First-principles data

NiPdTe3 (space group Cmc21) was studied in r2SCAN meta-GGA, where its formation energy equals -0.24 eV per atom.